Simulation summary

DFT (r2SCAN) predicts that tetragonal InHfSc14 (P4/mmm, #123) has a number of interstitial electrons per formula unit of 0.67.
DFT (r2SCAN) gives monoclinic Ga2FeY8 (C2/m, #12) a number of interstitial electrons per formula unit of 0.18.
DFT (r2SCAN) predicts that orthorhombic AlSc5 (Cmmm, #65) has a number of interstitial electrons per formula unit of 0.32.
DFT (r2SCAN) gives orthorhombic Zr5Sc (Amm2, #38) a number of interstitial electrons per formula unit of 0.03.